Computed values

compound; symmetry; functional; elastic constant (C46) [GPa]
Fr2TeO2F4; C2/m; DFT (r2SCAN); 5.2